Simulation summary

In experiments on ZnO (hexagonal, P63mc), the shear modulus is 45 GPa (293 K, polycrystal average from single-crystal data) and the Young's modulus is 122 GPa (polycrystal, 293 K).
Q: What does PBE give for zinc-blende ZnO?
A: The polycrystalline shear modulus in the Voigt-Reuss-Hill approximation is 40.70 GPa, the modulus of elasticity (Hill average) is 110.5 GPa, the elastic constant C11 is 156.3 GPa, the elastic constant C12 is 116.1 GPa and the elastic constant C44 is 65.01 GPa.